DFT results

amorphous ternary oxide containing indium and zinc in a mole ratio of 5 to 1, O atom (bonded to 3 In; 2.95 Å from the defect) at interstitial H (charge -1; as H on metal; nearest metals In at 1.9 Å, In at 2.0 Å, In at 2.9 Å, In at 3.1 Å and In at 3.3 Å) / HSE06 on r2SCAN geometries (remark: such values missed their lab check; a learned potential made the glass; usually not the lowest form at this charge; includes a lasting rearrangement of the glass) / C_Q(¹⁷O): 3.41 MHz